Calculated properties

When ZrBaAs2O8 [C2/m] (using the BaTiAs2O8 cell parameters) is calculated with HSE06+BSE, the binding energy of the lowest direct exciton is 0.991 eV, the energy of the lowest bright exciton is 5.046 eV and the refractive index at 589 nm with excitons is 1.885.
When InBSb2 [P-4m2] (+0.8% uniaxial deformation along [001]) is calculated with HISS+SOC, the calculated band gap is 0.00 eV.
We ran GGA-PBEsol on RhLa2 [R-3m] (remark: doubtful: it relaxed to a cell whose proportions differ from the given one's by over 8%) and found that its elastic constant C13 is 23.51 GPa, its elastic constant C33 is 21.21 GPa, its elastic constant C44 is 22.31 GPa, its Poisson's ratio (Hill average) is 0.298, its longitudinal speed of sound in a polycrystal is 2.531 km/s and its transverse speed of sound in a polycrystal is 1.357 km/s.
When CuPt [Pm-3m] is calculated with PET-OMat-S (machine-learned potential) (remark: without LO-TO splitting), the highest zone-center phonon is 203 cm-1.
We ran PET-OMAD-S (machine-learned potential) on ordered InAs0.75P0.25 [Pm-3m] and found that its bulk modulus is 67 GPa.
We ran r2SCAN meta-GGA on HfGe2Si3N8 [R-3m] and found that its calculated band gap is 1.47 eV.
We ran HSE06 hybrid DFT on LuLi2GaS4 [I-4] and found that its lowest optical phonon at the zone centre (negative if imaginary) is 92.43 cm⁻¹.
When Ca2Pd4SiGeBi2 [Amm2] is calculated with vdW-DF-cx (remark: doubtful: it includes the strain energy of another functional's geometry), the formation energy is -0.59 eV/atom.
When Ta2Si3C5 [P3m1] is calculated with r2SCAN meta-GGA, the lowest optical phonon at the zone centre (negative if imaginary) is 62.61 cm⁻¹.
We ran r2SCAN meta-GGA on Pt9NiMn2 [P-3m1] (biaxial ε_∥ = +0.8%, (0001) plane) and found that its calculated band gap is 0.00 eV.
We ran LDA+SOC on Ta2VMo3 [P4/mmm] (on the lattice of Ta2NbMo3) and found that its density of states within about 0.2 eV of the Fermi level is 0.744 states/eV per atom.
When AlNb2ZrC2 [P63/mmc] is calculated with GGA-PBEsol, the bulk modulus is 195 GPa.
We ran rigid-ion Morse (force field) on Al2MgGeO6 [R3] (remark: without LO-TO splitting) and found that its highest zone-center phonon is 886 cm-1.
We ran PBEsol+DMFT on Ru2Cu2Co [Immm] (on the lattice of Ru2Rh2Co) and found that its largest lasting moment of a d shell in the paramagnet is 0.715 μB, its largest instantaneous moment of a d shell is 1.636 μB and its mass enhancement of the quasiparticles is 1.656.
When Sn2Ge2STe3 [Pm] is calculated with DFT-LDA, the bulk modulus is 33 GPa.
We ran r2SCAN meta-GGA on KTlS5 [Cm] (on the lattice of RbTlS5) and found that its mean distance to the nearest neighbour is 2.366 Å and its mean distance from the K site to its 10 nearest neighbours is 3.536 Å.